{"formula": "monoclinic Pb6S5Te", "sg": "C2/m", "xc": "AM05", "remark": "doubtful", "me* [mₑ]": 0.14}
{"formula": "tetragonal Sn8Au2NiCo", "sg": "I4/mmm", "xc": "HSE06", "density of electronic states g(E) within roughly 0.4 eV on either side of the Fermi level [states/eV per atom]": 0.407, "highest Γ-point phonon frequency of the simulation cell [1/cm]": 168.3, "formation energy referenced to the P4/mmm phases of CoAuSn4 and NiAuSn4 [meV atom⁻¹]": 0.804}
{"formula": "monoclinic NaK2N9", "sg": "C2/m", "xc": "AM05", "volume [Å^3/atom]": 19}
{"formula": "cubic CuRuZrSc", "sg": "F-43m", "xc": "r2SCAN", "E_form [eV atom⁻¹]": -0.5}